The (V$_{\mathrm{Ga}}$ + Ge$_{\mathrm{Ga}}$) complex in GaN (charge -1, spin 1/2, about Cs symmetry, nucleus: N with 3 Ga at 1.85 to 1.86 Å, 3.49 Å from the atom with the most spin, mean of 2 alike) was studied in r²SCAN on HSE06 geometries, where its quadrupolar coupling constant C$_{Q}$ for nitrogen-14 equals -2.06 MHz and its site spin magnetisation (Voronoi-cell integration) equals 0.050 electrons.
Within r²SCAN on HSE06 geometries, the (N$_{\mathrm{Si}}$ + B$_{\mathrm{Si}}$) complex in Si (charge -1, spin 1/2, about C3v symmetry, nucleus: N with 3 Si at 1.83 to 1.84 Å, part of the defect, 3.48 Å from the atom with the most spin) (remark: sensitive to the k-mesh) is found to have a quadrupolar coupling constant C$_{Q}$ for nitrogen-14 of -3.22 MHz and a site spin magnetisation (Voronoi-cell integration) of 0.029 electrons.
Interstitial Au in β-Si3N4 (P63/m) (charge 0, spin 1/2, about C3h symmetry, nucleus: N with 3 Si at 1.75 to 1.77 Å, 2.54 Å from the atom with the most spin, mean of 3 alike) was studied in r²SCAN on HSE06 geometries, where its quadrupolar coupling constant C$_{Q}$ for nitrogen-14 equals -1.79 MHz and its site spin magnetisation (Voronoi-cell integration) equals 0.087 electrons.
Within r²SCAN on HSE06 geometries, the (V$_{\mathrm{Si}}$ + O$_{\mathrm{N}}$) complex in sinoite (Si$_{2}$N$_{2}$O) (charge -2, spin 1/2, about C1 symmetry, nucleus: N with 2 Si at 1.64 Å, 2.73 Å from the atom with the most spin) is found to have a quadrupolar coupling constant C$_{Q}$ for nitrogen-14 of -1.39 MHz and a site spin magnetisation (Voronoi-cell integration) of 0.204 electrons.
Interstitial N in alpha-Al2O3 (R-3c) (charge +1, spin 1, about C1 symmetry, nucleus: N with 1 O at 1.26 Å and 2 Al at 1.90 to 2.15 Å, part of the defect and with the most spin) was studied in r²SCAN on HSE06 geometries (remark: a lower, rearranged state exists; the ground state is unsure), where its quadrupolar coupling constant C$_{Q}$ for nitrogen-14 equals 2.70 MHz and its site spin magnetisation (Voronoi-cell integration) equals 1.114 electrons.
The (H$_{\mathrm{i}}$ + V$_{\mathrm{Al}}$) complex in AlN (charge -1, spin 1/2, about Cs symmetry, nucleus: N with 3 Al at 1.80 to 1.82 Å, 3.36 Å from the atom with the most spin, mean of 2 alike) was studied in HSE06 hybrid DFT (remark: the sign means little, as η is near 1), where its quadrupolar coupling constant C$_{Q}$ for nitrogen-14 equals -0.47 MHz and its EFG asymmetry parameter η equals 0.94.
N on C's site next to a vacancy of Si in 3C-SiC (F-43m) (3C polytype, charge 0, spin 3/2, about C3v symmetry, nucleus: N with 3 Si at 1.78 Å, part of the defect, 3.45 Å from the atom with the most spin) was studied in r²SCAN on HSE06 geometries (remark: a state with opposed spins is lower; not HSE06's ground state), where its quadrupolar coupling constant C$_{Q}$ for nitrogen-14 equals -2.08 MHz and its site spin magnetisation (Voronoi-cell integration) equals 0.070 electrons.
The (V$_{\mathrm{N}}$ + V$_{\mathrm{B}}$) complex in hexagonal BN (at the measured lattice, charge -1, spin 1/2, about C2v symmetry, nucleus: N with 2 B at 1.39 to 1.40 Å, with the most spin, mean of 2 alike) was studied in HSE06 hybrid DFT (remark: the sign means little, as η is near 1), where its quadrupolar coupling constant C$_{Q}$ for nitrogen-14 equals -0.87 MHz and its EFG asymmetry parameter η equals 0.98.
Interstitial N next to interstitial N in monoclinic HfO2 (P21/c) (charge +1, spin 1/2, about C1 symmetry, nucleus: N with 1 N at 1.31 Å, 1 O at 1.38 Å and 3 Hf at 2.12 to 2.87 Å, part of the defect and with the most spin) was studied in r²SCAN on HSE06 geometries (remark: this charge is never the stable one), where its quadrupolar coupling constant C$_{Q}$ for nitrogen-14 equals 5.48 MHz and its site spin magnetisation (Voronoi-cell integration) equals 0.359 electrons.